Simulation summary

PbGeC2 in P-4m2, +1% [110] uniaxial strain / PBEsol (remark: without LO-TO splitting) / highest phonon wavenumber at q = 0 (without LO–TO splitting): 628 cm^-1
InC in P63mc, on the lattice of InN / PBEsol (remark: without LO-TO splitting) / highest phonon wavenumber at q = 0 (without LO–TO splitting): 595 cm^-1
fluorite-type cobalt disilicide in Fm-3m, +1% equibiaxial strain in (001) / RPBE (remark: without LO-TO splitting) / highest phonon wavenumber at q = 0 (without LO–TO splitting): 327 cm^-1
WO3 (tungstic oxide) in Cmcm / revPBE (remark: without LO-TO splitting) / highest phonon wavenumber at q = 0 (without LO–TO splitting): 977 cm^-1